DFT results

bare C54-TiSi2(001), surface Si atom (bonded to 3 Si and 4 Ti, and to C of the adsorbate; 0.1 Å above the adsorbate-free surface's top heavy atom; one of 2 alike) beside intact adsorbed C2H4, coverage 0.64 per nm² / PBEsol ΔSCF on r2SCAN+rVV10 geometries (remark: its lab check passed, but had no case like this; the thin slab distorts; the surface is metastable, as it has a lower form) / Fermi-referenced Si 2p3/2 XPS binding energy calibrated to a single measured peak: 99.46 eV / Si 2p3/2 core-level shift with respect to the substrate line: 0.30 eV
hydrogen interstitial (H_i) in a-In-Ga-Zn-O with In:Ga:Zn = 5:1:6 / HSE06 (relaxed in HSE06) (remark: a learned potential made the glass; the activation energy is too high, to judge by measurements) / sample-to-sample standard deviation of the long-range migration barrier out of the deepest site, charge state +1: 0.09 eV
low-density amorphous InGaZnO4 (4.75 g/cm³), O atom (bonded to 1 In and 2 Zn; 3.03 Å from the defect) at interstitial H (charge -1; as a hydroxyl; nearest metals Ga at 2.3 Å, Zn at 2.5 Å, Ga at 2.7 Å, Ga at 2.8 Å and Zn at 3.0 Å) / LAK on r2SCAN geometries (remark: such values missed their lab check; a learned potential made the glass; it may ionize in a larger cell; metals trap two of the electrons, and in HSE06 such forms are almost never as stable as charge +1; includes a lasting rearrangement of the glass) / nuclear quadrupole coupling constant C_Q of ¹⁷O: 3.90 MHz
one Sn atom on free-standing monolayer 1H-NbS2 with one S vacancy in the upper face / r2SCAN+rVV10 on rev-vdW-DF2 geometries (remark: this method missed its lab check; noisy, as this method makes the sheet falsely magnetic) / depth of the deepest binding site below the free-atom energy (positive if bound): 3.59 eV / transition-state energy for penetration relative to the free atom: 0.68 eV / energy at the most stable site relative to an adatom on the pristine sheet: 0.26 eV / energy at the through-sheet saddle point with respect to an adatom on the defect-free sheet: 4.53 eV
Ru (0001), bare, tricarbonyl(1,3-cyclohexadiene)ruthenium adsorbed on a full inhibitor layer of butanal (bound by butanal → C4H7O* + ½ H2; 3.8 per nm²), 1.57 nm² cell / transition-state theory on rev-vdW-DF2//r2SCAN+rVV10 (remark: not checked against measurements; with estimated vibrations) / log10 k_des (k_des in s⁻¹) for desorption of the intact molecule at 150 °C: 11.9
methanol vapor adsorbed on unpassivated Rh(111), coverage 1.01 per nm², intact / RPBE (remark: the same calculation in r2SCAN+rVV10 missed its lab check) / adsorption energy, negative when adsorption is favourable: -0.11 eV
Si2ON2 [Cmc21], interstitial B / r2SCAN with HSE06 band edges (remark: a lower state may be missing; a charge may not be stable; the carriers may be the host's own) / minimum stable charge state: -3 e
gas-phase EI fragmentation CF3I + e⁻ → [CF3]⁺ + I + 2e⁻ / ωB97M-V//ωB97X-D3(BJ) / thermodynamic energy threshold E_thr at 0 K: 11.18 eV
MoO2Cl2 adsorbed on Si-precovered Mo(110) with 10.7 Si atoms per nm², 1.12 nm² cell / rev-vdW-DF2 (remark: an adsorbed state may be short-lived) / closest Mo(ads)–Si(surf) contact: 2.54 angstrom / closest Cl(ads)–Si(surf) contact: 2.19 angstrom / closest O(ads)–Si(surf) contact: 1.65 angstrom / length of the longest Mo-Cl bond within the adsorbed species: 2.60 angstrom / length of the longest Mo-O bond within the adsorbed species: 1.95 angstrom
otherwise hydrogen-terminated Si(001) 2x1 surface with non-rebonded SB-type steps, reaction GeH2(g) → GeH2* (addition to dangling bonds; the Ge atom bridges the two sites) at two neighbouring atoms of a step's edge (bare Si and bare Si), 4.73 nm² cell / r2SCAN+rVV10 (remark: this method missed its lab check on barriers; a spin crossing wasn't calculated; no saddle was found; the barrier from the intact adsorbed state is unknown) / activation barrier from the start of the path: 0.00 eV
Hf5Rh2In4 [Pbam], r2SCAN structure, axes c < a < b / DFT-r2SCAN / areal ballistic conductance for transport normal to the (111) plane: 0.332 ×10¹⁵ S/m²
bulk solid HfF4 [C2/c], etch reaction HfF4(s) + 3 H(Me2amd)(g) → HfF(Me2amd)3(g) + 3 HF(g) (Me2amd = N,N'-dimethylacetamidinate) / ωB97M-V//r2SCAN+rVV10 (remark: only r2SCAN+rVV10 has a lab check's verdict) / net reaction energy per atom removed: 3.86 eV